{"formula": "HfO2-covered Si(001)", "case": "O atom (bonded to 1 Si at 1.64 Å and 1 Hf at 2.02 Å with an angle of 140°; 4.0 Å from the defect's centre; 0.8 Å into the amorphous HfO2 from the interface) at a Si dangling bond (backed by three Si) with N in place of the Si (charge 0; 1.2 Å into the Si from the interface) in a stack", "xc": "HSE06", "remark": "one small model of the interface", "IAO-derived net atomic charge q(O) in the ground state [e]": -0.86}
{"formula": "inward diffusive transport of N at the mixed Al–Rh termination of RhAl(110)", "case": "most weakly bound atom of a 5.3 atoms/nm² N adlayer (4 per cell), the rest remaining adsorbed, from its most stable subsurface site within 2.15 Å of the surface to its most stable site at a depth of 2.15–4.3 Å", "xc": "r²SCAN+rVV10 on rescaled rev-vdW-DF2 geometries", "remark": "not checked against measurements; not the effective barrier, as the route passes a lower minimum that would trap the atom", "saddle-point energy relative to the initial site, ZPE not included [eV]": 1.87}